Compound	Space group	Theory	Shear modulus [GPa]	Young's modulus [GPa]
hexagonal SnTaS2	P6_3/mmc	DFT-r2SCAN	34	89
trigonal Fe2OsTe6	P-31m	DFT-r2SCAN	85	202
monoclinic La3CuO6	P2/m	r²SCAN+U	53	141
rhombohedral BaSrO2	R-3m	DFT-r2SCAN	46	117